Calculations on a (110) slab of Al2PAs [No. 122] (3.9 Å film) with PBEsol yield a calculated smallest valence-to-conduction band gap at the same k-point of 2.173 eV. With HSE06, we obtain for a (010) slab of Sc3SiTe2 [No. 12] (18.0 Å film) a calculated Eg of 0.00 eV. With r2SCAN+rVV10, we obtain for NbS2 [P-6m2] (remark: doubtful: it includes the strain energy of another functional's geometry) a ΔHf of -1.28 eV per atom. As measured, NbS2 (phase not stated) has a formation enthalpy of -356 kJ/mol (298.15 K). With optB88-vdW, we obtain for the (100) surface of SrRh2Sn2 [P4/nmm] (6.8 Å film) an electronic density of states near the Fermi level (within about 0.2 eV) of 0.651 states/eV per atom.